Calculated properties

PBEsol+SOC gives Fe2Ga2Se5 (space group P-3m1) (on the lattice of Fe2Ga2S5) a density of states N(E) averaged over approximately EF ± 0.2 eV of 0.879 states/eV per atom, a maximum site-projected spin moment of 2.671 Bohr magnetons and a magnitude of the largest atomic orbital magnetic moment of 0.161 Bohr magnetons.
DFT (PBEsol) predicts that MnFe3Co2Ni2 (space group Amm2) (remark: doubtful) has a density of states N(E) averaged over approximately EF ± 0.2 eV of 1.067 states/eV per atom, a spin polarisation near the Fermi level of -6.88 % and a maximum site-projected spin moment of 2.346 Bohr magnetons.
hybrid DFT (HSE06) predicts that hexagonal BaRh3Zn2 (space group P6/mmm, hexagonal) (-3.6% biaxial strain in the (0001) plane, other dimensions held) (remark: doubtful: the average over energy may be far from the value at the Fermi level itself, and can even change the other way) has a density of states N(E) averaged over approximately EF ± 0.2 eV of 0.388 states/eV per atom.
vdW-DF3-opt2 gives tetragonal Ti2Rh (space group I4/mmm, tetragonal) (at 10 GPa) a density of states N(E) averaged over approximately EF ± 0.2 eV of 0.436 states/eV per atom and an average vF of 4.484 10⁵ m/s.
DFT (r2SCAN) predicts that tetragonal Gd4BiSbN4 (space group P4/mmm, tetragonal) (on the lattice of Gd4BiSbO4) has a density of states N(E) averaged over approximately EF ± 0.2 eV of 0.453 states/eV per atom, a spin polarisation near the Fermi level of 65.73 %, a C11 of 80.29 GPa, a C12 of 37.23 GPa, a C13 of 54.89 GPa and a C33 of 49.09 GPa.
DFT (r2SCAN) predicts that Mg2Ni3Si (space group R-3m) (-2% uniaxial strain along [0001]) has a density of states N(E) averaged over approximately EF ± 0.2 eV of 0.352 states/eV per atom, a strain energy of 4.182 meV atom⁻¹ and an applied uniaxial stress (σ > 0 for tension) of -5.106 GPa.
DFT (r2SCAN) predicts that tetragonal ScPdLiAl (space group I-4m2, tetragonal) has a density of states N(E) averaged over approximately EF ± 0.2 eV of 0.724 states/eV per atom, an average vF of 3.439 10⁵ m/s, a GH of 48.73 GPa, a polycrystalline Young's modulus (Hill) of 125.2 GPa, a Poisson's ratio νH in the Hill approximation of 0.284 and a polycrystalline longitudinal elastic wave velocity vl of 5.798 km/s.
DFT (PBEsol) predicts that rhombohedral BaSc2FeO6 (space group R-3, rhombohedral) has a density of states N(E) averaged over approximately EF ± 0.2 eV of 0.542 states/eV per atom, a spin polarisation near the Fermi level of -100 % and a maximum site-projected spin moment of 1.697 Bohr magnetons.
rMS-RPBEl gives tetragonal TaMn2Ga (space group P4/mmm, tetragonal) (+3.6% biaxial strain in the (001) plane) a density of states N(E) averaged over approximately EF ± 0.2 eV of 0.557 states/eV per atom, an average vF of 2.522 10⁵ m/s, a spin polarisation near the Fermi level of -93.81 %, a maximum site-projected spin moment of 1.215 Bohr magnetons, a strain energy of 14.74 meV atom⁻¹ and a mean in-plane normal stress in the tension-positive convention of 5.860 GPa.
DFT (r2SCAN) predicts that vanadium aluminum carbide MAX phase (+2.25% biaxial strain in the (10-10) plane, other dimensions held) has a density of states N(E) averaged over approximately EF ± 0.2 eV of 0.582 states/eV per atom, a strain energy of 15.91 meV atom⁻¹ and a mean in-plane normal stress in the tension-positive convention of 9.126 GPa.
r2SCAN+D3(BJ) gives Sn3Se5Te (space group Cm) (on the lattice of Mo3Se5Te) a density of states N(E) averaged over approximately EF ± 0.2 eV of 0.425 states/eV per atom.
DFT (PBEsol) gives WIrCu (space group I4mm) a density of states N(E) averaged over approximately EF ± 0.2 eV of 0.661 states/eV per atom and an average vF of 2.856 10⁵ m/s.
DFT-LDA predicts that orthorhombic Cr4AlGa (space group Cmmm, orthorhombic) has a density of states N(E) averaged over approximately EF ± 0.2 eV of 0.833 states/eV per atom.
DFT (r2SCAN) predicts that tetragonal MgScSn6 (space group P4/mmm, tetragonal) (remark: doubtful) has a density of states N(E) averaged over approximately EF ± 0.2 eV of 0.393 states/eV per atom.
DFT (PBEsol) predicts that tetragonal FePt3 (space group I4/mmm, tetragonal) (+0.75% biaxial strain in the (001) plane) has a density of states N(E) averaged over approximately EF ± 0.2 eV of 1.098 states/eV per atom, an average vF of 2.746 10⁵ m/s, a spin polarisation near the Fermi level of -5.15 %, a maximum site-projected spin moment of 3.087 Bohr magnetons, an orbital magnetic moment of the most magnetic element of 0.091 Bohr magnetons and a strain energy of 1.425 meV atom⁻¹. In experiments on unstrained FePt3 (Cu3Au type, Pm-3m), the ordered moment is 3.3 μB (for Fe, atomically ordered, neutron diffraction).
hybrid DFT (HSE06) predicts that ZrNi2Si2 (space group I4/mmm) has a density of states N(E) averaged over approximately EF ± 0.2 eV of 0.344 states/eV per atom.
DFT (PBEsol) gives hexagonal Ti6CuTe2 (space group P-62m, hexagonal) a density of states N(E) averaged over approximately EF ± 0.2 eV of 0.704 states/eV per atom.
v2-sregTM predicts that MnPdN2 (space group I-42d) (-3.6% uniaxial strain along [100], other dimensions held) has a density of states N(E) averaged over approximately EF ± 0.2 eV of 0.712 states/eV per atom.
hybrid DFT (HSE06) predicts that trigonal Sr2In6Cd (space group P-3m1, trigonal) has a density of states N(E) averaged over approximately EF ± 0.2 eV of 0.378 states/eV per atom.
MVS gives RuIr4Si5 (space group Cmmm) a density of states N(E) averaged over approximately EF ± 0.2 eV of 0.267 states/eV per atom.
DFT (r2SCAN) gives Sr2IrZn (space group P21/m) a density of states N(E) averaged over approximately EF ± 0.2 eV of 0.376 states/eV per atom.
r2SCAN+SOC predicts that orthorhombic MgZr4N5 (space group Immm, orthorhombic) (+3% biaxial strain in the (001) plane, other dimensions held) has a density of states N(E) averaged over approximately EF ± 0.2 eV of 0.259 states/eV per atom, a strain energy of 36.73 meV atom⁻¹ and a mean in-plane normal stress in the tension-positive convention of 15.57 GPa.
SCAN predicts that ReB3 (space group R-3m) (+1.5% biaxial strain in the (0001) plane) has a density of states N(E) averaged over approximately EF ± 0.2 eV of 0.326 states/eV per atom.
DFT (PBEsol) predicts that cubic Fe3CuO (space group Pm-3m, cubic) has a density of states N(E) averaged over approximately EF ± 0.2 eV of 0.817 states/eV per atom, a spin polarisation near the Fermi level of -74.51 %, a GH of 83.31 GPa, a polycrystalline Young's modulus (Hill) of 219.6 GPa, a C11 of 368.0 GPa and a C12 of 117.4 GPa.